Computed values

formula  space group  system  functional  remark  result
baddeleyite-type HfO2  -  Cr_{i} center  HSE  -  (+4/+3) defect level above the top of the valence band 0.53 eV; (+4/+3) defect level below the bottom of the conduction band 5.19 eV; (+3/+2) defect level above the top of the valence band 1.97 eV; (+3/+2) defect level below the bottom of the conduction band 3.75 eV; (+2/+1) defect level above the top of the valence band 3.83 eV; (+2/+1) defect level below the bottom of the conduction band 1.89 eV
C  -  H migration by the interstitial mechanism, diamond-cubic, charge -1  HSE  -  barrier to long-range migration in 3D 2.48 eV
SrTiO3  I4/mcm  Ge migration by the interstitial mechanism, tetragonal, charge +4  HSE  -  E_mig for 3D diffusion 0.91 eV
cubic In1 Nb3  Pm-3n  (100) face, half a layer of Nb termination above Nb2In  r²SCAN  -  Δz of surface Nb (positive away from the slab center) -0.15 Å
ZrTiAs  I4/mmm  (001) surface, ending in Zr over As  r²SCAN  -  Δz of surface Zr (positive away from the slab center) -0.29 Å
orthorhombic Hg3 Rb2 S4  Ibam  V_{Hg} center, Wyckoff position 8g (0, 0.34, 0.25)  r²SCAN+rVV10 with HSE06 band edges  further charges may be stable  ZPL energy for electron capture by the +2 charge state 1.58 eV; relaxation energy for electron capture in charge state +2 1.51 eV; avg. phonon energy (e⁻ capture at q = +2) 15 meV; HR factor S, lower limit (e⁻ capture, charge state +2) 99.7; classical energy barrier to non-radiative electron capture by the defect in charge state +2 0.00 eV
Cu0.508Ni0.492  Fm-3m  random alloy  r²SCAN  -  volume per atom 10.9 A^3/atom
orthorhombic C4 Co1 Sc3  Immm  (100) face, C4 Co1 Sc3 termination above C4 Co1 Sc3  r²SCAN  -  workfunction 3.67 eV